BiSbAs2O10 in P-1, neutral antimony-on-arsenic antisite, supercell size: 28 atoms, reference: pure elements by SevenNet-l3i5 (machine-learned potential) → formation enthalpy 0.45 eV
HfZrS6, sheet by vdW-DF2 → VBM depth below vacuum 6.23 eV